r²SCAN on HSE06 geometries predicts that the hydrogen-vacancy pair (H_{i}–V_{Si}) in zinc-blende Si0.5Ge0.5 (an ordered alloy, charge 0, spin 1/2, about Cs symmetry, nucleus: Ge with 3 Si at 2.39 to 2.40 Å, with the most spin) (remark: the isotropic part lacks core polarization) has a ⁷³Ge Fermi contact hyperfine interaction of -140 MHz and a uniaxial part (A∥ − A_iso)/2 of the Ge-73 hyperfine tensor of -20.8 MHz.
DD-PBE0 on HSE06 geometries gives the fluorine-vacancy pair (F_{i}–V_{Ge}) in diamond-cubic Ge (at the measured lattice, charge -2, spin 1/2, about C1 symmetry, nucleus: Ge with 4 Ge at 2.46 to 2.49 Å, 4.26 Å from the atom with the most spin) (remark: probably depends on the cell's size; sensitive to the k-mesh; the isotropic part lacks core polarization) a ⁷³Ge Fermi contact hyperfine interaction of -9.57 MHz and a uniaxial part (A∥ − A_iso)/2 of the Ge-73 hyperfine tensor of -1.81 MHz.
PBEsol on HSE06 geometries gives aluminum substituting for germanium in rutile GeO2 (P4_2/mnm) (charge 0, spin 1/2, about Cs symmetry, nucleus: Ge with 6 O at 1.83 to 1.98 Å, 1.98 Å from the atom with the most spin) (remark: the isotropic part lacks core polarization) a ⁷³Ge Fermi contact hyperfine interaction of 6.00 MHz and a uniaxial part (A∥ − A_iso)/2 of the Ge-73 hyperfine tensor of 0.13 MHz.